DFT results

When a 2D sheet of Ga<sub>3</sub>In<sub>3</sub>Se<sub>2</sub>STe<sub>3</sub> is calculated with DFT-r2SCAN (remark: doubtful: the cell and its end members may not have kept one structure), the mixing enthalpy ΔH<sub>mix</sub> with respect to InGaSeTe and InGaSTe in the same 2D structure is -1.856 meV/atom.